Computed values

CdInGaS₄ (cadmium indium gallium sulfide) (P222) | PBEsol+D3(BJ) | transverse elastic wave velocity in the polycrystal: 2.109 km s⁻¹ | ΘD (elastic): 248.8 K
RbO (rubidium oxide) (P6̄2m) | PBEsol | volume: 20.6 Å^3/atom
YScAlN₃ (yttrium scandium aluminum nitride) (Imm2) | B3LYP (remark: doubtful: the step to a band edge, which was taken from another method's bands, may not hold here) | calculated band gap: 2.04 eV
W₂Se₃Te (Pmm2) | optB88-vdW (remark: doubtful: it includes the strain energy of another functional's geometry) | formation energy: -0.37 eV atom⁻¹
Co-Ni-Al compound CoNiAl₂ (P4/mmm), -2.4% (110) biaxial strain | PBE | a-axis length: 4.098 Å | c lattice constant: 2.818 Å | mass per unit volume: 6.032 g/cm^3 | mean nearest-neighbour distance: 2.487 Å | distance from cobalt to the closest atom in its first coordination shell: 2.487 Å | maximum distance from Co to its first-shell neighbors: 2.487 Å
TaNbC₂ (tantalum niobium carbide) (P6̄m2), +1.6% (0001) biaxial strain | PBE | volume: 13.6 Å^3/atom
TiVO₄ (titanium vanadium oxide) (Cmmm), ε_[001] = +0.5%, uniaxial | PBE | net spin moment: 0.17 μ_B/atom
rutile TiO₂ (P4₂/mnm), -1.2% (001) biaxial strain | PBE | E_strain: 3.390 meV per atom | average of the two in-plane principal stresses (tension taken as positive): -4.201 GPa